DFT results

According to r²SCAN+rVV10, the etch step (*Si)3SiF + Cl(g) → (*Si)2SiClF + *Si• (Cl• breaking the Si-Si back bond) on Si(111), with one F on each top Si atom (1.15 nm² cell) (remark: its electronic state is in doubt; the saddle may be that of another motion) has a zero-point correction to the activation barrier (from an intermediate) of -0.02 eV.